Simulation summary

r²SCAN+rVV10 run on In3PTe3 [R3m], (01-12) slab (remark: may be polar) finished: surface energy per unit area = 0.56 J/m²
r²SCAN+U run on Sr2Co(BO3)2 [C2/m] finished: calculated density = 4.65 g/cm^3, signed distance to the hull of all other phases (positive above) = -11 meV per atom
HSE run on Li4Sc2O5 [Cmmm] finished: computed bandgap = 5.09 eV
r²SCAN run on kesterite Cu2ZnSiTe4 finished: optical dielectric constant calculated with r2SCAN = 11.01
r²SCAN run on SrErZn4 [P6/mmm] finished: modulus of elasticity in shear = 30 GPa, E = 76 GPa
Boltzmann equation in r²SCAN run on BaSr2O3 [P-3m1] finished: relative coherence contribution to the lattice thermal conductivity at 300 K (r2SCAN) = 6.23 %, anisotropy factor κ_lat(max)/κ_lat(min) at T = 300 K from the BTE with the r2SCAN meta-GGA = 1.02, minimum over directions of the lattice thermal conductivity κl at 300 K from r2SCAN Boltzmann transport = 4.15 W m⁻¹ K⁻¹, r2SCAN average phonon linewidth-to-frequency ratio at 300 K = 3.8 %, isotropic average of the lattice thermal conductivity tensor at 300 K (Boltzmann transport, r2SCAN meta-GGA) = 4.21 W m⁻¹ K⁻¹
r²SCAN run on Sc4NiBi2 [I4/mcm] finished: total magnetic moment per atom = 0.00 Bohr magnetons per atom
r²SCAN+rVV10 run on HfZr2O [C2/c] finished: total magnetic moment per atom = 0.00 Bohr magnetons per atom
r²SCAN run on Cu2CdSiTeSe3 [Cm] finished: formation energy from the elements = -0.40 eV atom⁻¹
HSE run on Cu2CdSnTeS3 [Cm] finished: total magnetic moment per atom = 0.00 Bohr magnetons per atom
r²SCAN run on AgZn2InS4 [I-42m], (1 0 2) slab finished: E_vac − E_VBM = 5.93 eV
r²SCAN+rVV10 run on In3Se2 [R-3m] finished: transport spin polarization (negative if minority spins dominate) = 0.00 %, root mean square Fermi velocity = 7.53 10⁵ m/s, smallest principal plasma frequency = 3.60 eV, ρλ figure of merit = 27.6 10⁻¹⁶ Ω m², ρλ along the best axis = 26.8 10⁻¹⁶ Ω m², ρ × λ (worst-case axis) = 29.2 10⁻¹⁶ Ω m²
r²SCAN run on Ta6C3N [R3] finished: formation energy from the elements = -0.76 eV atom⁻¹
PBEsol against the same mixture relaxed again run on In6WO12 [R-3], compare: mixture finished: ΔE vs. competing-phase mixture (PBEsol) = 6 meV per atom
r²SCAN+rVV10 run on ordered GeSe0.25S0.75 [P-1] finished: total magnetic moment per atom = 0.00 Bohr magnetons per atom
r²SCAN+rVV10 run on BaBi2O4 [C2/m] finished: total magnetic moment per atom = 0.00 Bohr magnetons per atom
GGA-PBEsol run on Zr2CS MAX phase [P63/mmc], (0001) surface finished: surface energy per unit area = 1.83 J/m²
a photodiode's simulation (drift-diffusion, with HSE06's gap and AMSET on r²SCAN's bands) run on luzonite-type In0.25Ga0.75N finished: quantum efficiency at a wavelength of 670 nm = 0.00 %
r²SCAN run on Y5SiS4 [I4/m] finished: electron-phonon resistivity at 300 K = 20.0 uOhm cm
HSE06+D3 run on Ge3As2O9 [P63/m] finished: cell volume per atom = 14.6 A^3/atom
r²SCAN+DMFT at 600 K with a fixed double counting run on VCo4Be3 [R-3m], double counting: fixed, bands: r2scan, kelvin: 600 finished: sensitivity of the electrical resistivity to a factor-of-ten decrease in the assumed scattering rate = 87 %
r²SCAN run on LaPtAl4 [Cmcm] finished: bulk modulus = 91 GPa
r²SCAN run on LiCaZn [C2/m], (001) surface finished: vacuum work function = 2.77 eV
r²SCAN run on Pd6AlSe2 [I-4m2] finished: modulus of elasticity in shear = 22 GPa, E = 62 GPa